Calculations on the ligand transfer F* + SiCl2(CH3)2 → Cl* + SiFCl(CH3)2, which hands Cl to a top Mg atom (originally bonded to 5 F) on MgF2(110) (1.58 nm² cell) with rev-vdW-DF2//r2SCAN+rVV10 (remark: not checked against measurements) yield an energy of the most strongly bound state found (relative to the separated reactants) of -1.21 eV.
Calculations on the ligand transfer F* + AlCl3 → Cl* + AlFCl2, which hands Cl to a top Ga atom (originally bonded to 5 F) on GaF3(01-12) at its fivefold site (2.01 nm² cell) with r2SCAN+rVV10 (remark: not checked against measurements) yield an energy of the most strongly bound state found (relative to the separated reactants) of -3.13 eV.
Calculations on the ligand transfer F* + SiCl3(CH3) → Cl* + SiFCl2(CH3), which hands Cl to a top In atom (originally bonded to 6 F) on InF3 (01-12) (cell area 1.17 nm²) with ωB97M-V//r2SCAN+rVV10 (remark: not checked against measurements) yield an energy of the most strongly bound state found (relative to the separated reactants) of -1.43 eV and a reaction energy (from the most strongly bound state found to the separated products) of 0.59 eV.
Calculations on the ligand transfer F* + Al(C2H5)3 → C2H5* + AlF(C2H5)2, which hands C2H5 to a top Al atom (originally bonded to 4 F and 2 O) on amorphous-phase AlOF (cell area 1.39 nm²) with HSE06-D3(BJ)//r2SCAN+rVV10 (remark: not checked against measurements; one site of one small amorphous model; the starting site has a lower form) yield an energy of the most strongly bound state found (relative to the separated reactants) of -2.23 eV and a reaction energy (from the most strongly bound state found to the separated products) of 1.93 eV.